Simulation summary

vdW-DF-C09 run on YScAuGa [P-43m], at 1.5 GPa finished: theoretical band gap = 0.00 eV
PBE run on Zn6CdCaS8 [P-42m] finished: theoretical band gap = 1.87 eV
PBE+D3(BJ) run on GaNaO2 [P3m1], lattice fixed to that of CuGaO2 finished: theoretical band gap = 0.40 eV
PBE0@PBE run on NbTaK2O6 [R3m], -4.5% biaxial strain in (11-20), no Poisson relaxation finished: theoretical band gap = 4.50 eV [observed: unstrained KTa0.5Nb0.5O3 (alloy): band gap 3.6 eV]